DFT results

Compound & Space group & Case & Method & Remark & Result \\
\hline
bare monoclinic-phase HfO₂ (1̄11) substrate & - & N atom (bonded to N and C, and to Hf of the surface) of intact adsorbed benzotriazole, coverage 0.76 × 10¹⁴ cm⁻² & r2SCAN+rVV10 & at best metastable, as a reacted form is lower & bond length N-N 1.31 Å; bond length N-C 1.37 Å; bond length N-Hf (to the surface) 2.45 Å; height above the adsorbate-free surface's top heavy atom 0.9 Å \\
alpha-GaN & - & Nᵢ-Fe_Ga complex, Cs geometry, charge q = 0 & PBEsol at r2SCAN's lattice & - & bond length N-N (at the defect) 1.327 Å \\
h-BN & P6₃/mmc & N_B-Mg_B complex, defect charge +1, point-group symmetry C1, measured lattice constants & RPBE & - & bond length N-N (the shortest at the defect) 1.282 Å \\
wurtzite AlN & P6₃mc & Nᵢ-Sc_Al complex, Cs geometry, charge q = +1 & PBEsol at r2SCAN's lattice & - & bond length N-N (at the defect) 1.263 Å \\